DFT results

## gas-phase dissociative electron attachment e⁻ + Zr(iPr)Cl3 → Zr(iPr)Cl2⁻ (rearranged) + Cl
PBE0-D3(BJ)//ωB97X-D3(BJ) results
remark: not checked against measurements; a ground state's spin is unsure
0 K thermochemical threshold energy: 4.20 eV

## gas-phase DEA pathway from MoO2(OH) to the fragment anion OH⁻ and its neutral counterpart MoO2
r2SCAN-D4//ωB97X-D3(BJ) results
remark: not checked against measurements
0 K thermochemical threshold energy: 3.25 eV

## gas-phase dissociative ionization e⁻ + Mo(iPrCp)2H2 → Mo(iPrCp)H2 + iPrCp⁺ (rearranged) + 2 e⁻
ωB97M-V//ωB97X-D3(BJ) results
remark: not checked against measurements
0 K thermochemical threshold energy: 12.00 eV

## gas-phase ionizing electron–PH(SiH3) collision yielding H + P(SiH3)⁺ + 2e with the ion in a rearranged structure
ωB97M-V//ωB97X-D3(BJ) results
remark: not checked against measurements
0 K thermochemical threshold energy: 11.17 eV

## the gas-phase ion-pair formation e⁻ + AlMe2Ph → AlMePh⁺ + CH3⁻ + e⁻
CCSD(T)//ωB97X-D3(BJ) results
remark: not checked against measurements
0 K thermochemical threshold energy: 9.63 eV

## dissociative electron capture by gaseous IrOI to give IrO⁻ and atomic iodine
B2GP-PLYP-D3(BJ)//ωB97X-D3(BJ) results
remark: not checked against measurements; a ground state's spin is unsure
0 K thermochemical threshold energy: 0.87 eV

## reaction MoO2F2(g) + e⁻ → MoO2F⁺(g) + F(g) + 2e⁻
B2GP-PLYP-D3(BJ)//ωB97X-D3(BJ) results
remark: not checked against measurements
0 K thermochemical threshold energy: 14.99 eV

## the gas-phase dissociative ionization e⁻ + isoprene → CH3CCH2⁺ + C2H3 + 2 e⁻, parent molecule: 2-methyl-1,3-butadiene
PBE0-D3(BJ)//ωB97X-D3(BJ) results
0 K thermochemical threshold energy: 12.20 eV

## gas-phase dissociative electron attachment e⁻ + SnMe2I2 → SnMeI2 + CH3⁻
CCSD(T)//ωB97X-D3(BJ) results
remark: not checked against measurements
0 K thermochemical threshold energy: 2.76 eV

## gas-phase dissociative electron attachment e⁻ + IrMeCl → IrMe⁻ + Cl
PBE0-D3(BJ)//ωB97X-D3(BJ) results
remark: not checked against measurements; a ground state's spin is unsure
0 K thermochemical threshold energy: 2.33 eV

## the gas-phase dissociative electron attachment e⁻ + Si(vinyl)Cl3 → Si(vinyl)Cl2 + Cl⁻
ωB97M-V//ωB97X-D3(BJ) results
remark: not checked against measurements
0 K thermochemical threshold energy: 1.24 eV

## dissociative (e,2e) reaction of gas-phase Ru(O)H leading to neutral RuO and the H⁺ ion
CCSD(T)//ωB97X-D3(BJ) results
remark: not checked against measurements; some of this molecule's thresholds have a large triples correction
0 K thermochemical threshold energy: 16.38 eV

## gas-phase ion-pair formation e⁻ + Al(OiPr)2 → Al(OiPr)⁺ + OiPr⁻ + e⁻
CCSD(T)//ωB97X-D3(BJ) results
remark: not checked against measurements
0 K thermochemical threshold energy: 9.59 eV

## the gas-phase dissociative ionization e⁻ + GeHF2Cl → GeHF2 + Cl⁺ + 2 e⁻
r2SCAN-D4//ωB97X-D3(BJ) results
remark: not checked against measurements
0 K thermochemical threshold energy: 17.08 eV

## dissociative electron capture by gaseous CoOCl to give CoO⁻ and atomic chlorine
r2SCAN-D4//ωB97X-D3(BJ) results
remark: not checked against measurements; a ground state's spin is unsure
0 K thermochemical threshold energy: 2.67 eV

## gas-phase ion-pair formation e⁻ + HfEt → Hf⁺ + C2H5⁻ + e⁻
CCSD(T)//ωB97X-D3(BJ) results
remark: not checked against measurements; an atom's spin-orbit lowering may be too small
0 K thermochemical threshold energy: 9.40 eV

## the gas-phase dissociative ionization e⁻ + iPr-amd → (CH3)2CHNCNCH(CH3)2⁺ + CH3 + 2 e⁻, parent molecule: the neutral radical of the N,N'-diisopropylacetamidinato ligand
ωB97M-V//ωB97X-D3(BJ) results
remark: not checked against measurements
0 K thermochemical threshold energy: 9.41 eV

## gas-phase ion-pair formation e⁻ + MoO(OMe)2 → MoO(OMe)⁻ + OCH3⁺ (rearranged) + e⁻
CCSD(T)//ωB97X-D3(BJ) results
remark: not checked against measurements; some of this molecule's thresholds have a large triples correction; a ground state's spin is unsure
0 K thermochemical threshold energy: 10.12 eV

## the gas-phase ion-pair formation e⁻ + B(iPr)Cl2 → BCl2⁻ + iPr⁺ + e⁻
PBE0-D3(BJ)//ωB97X-D3(BJ) results
remark: not checked against measurements
0 K thermochemical threshold energy: 10.25 eV

## electron-attachment-induced cleavage of vapor-phase CF3Cl into neutral CF3 and the atomic chlorine anion
B2GP-PLYP-D3(BJ)//ωB97X-D3(BJ) results
remark: not checked against measurements
0 K thermochemical threshold energy: 0.04 eV

## gas-phase dissociative electron attachment e⁻ + GeHEt3 → GeEt3 + H⁻
ωB97M-V//ωB97X-D3(BJ) results
remark: not checked against measurements
0 K thermochemical threshold energy: 2.84 eV

## gas-phase dissociative ionization e⁻ + InH3(OMe2) → InH3⁺ (as loosely held pieces) + Me2O + 2 e⁻
r2SCAN-D4//ωB97X-D3(BJ) results
remark: not checked against measurements
0 K thermochemical threshold energy: 10.09 eV

## gas-phase SiH3⁺ formation via e⁻ + SiH3OO → O2 + SiH3⁺ + 2e⁻, parent molecule: silylperoxyl radical
PBE0-D3(BJ)//ωB97X-D3(BJ) results
remark: not checked against measurements
0 K thermochemical threshold energy: 10.08 eV

## the gas-phase dissociative electron attachment e⁻ + MoCpH2 → MoH2 + Cp⁻
PBE0-D3(BJ)//ωB97X-D3(BJ) results
remark: not checked against measurements
0 K thermochemical threshold energy: 1.63 eV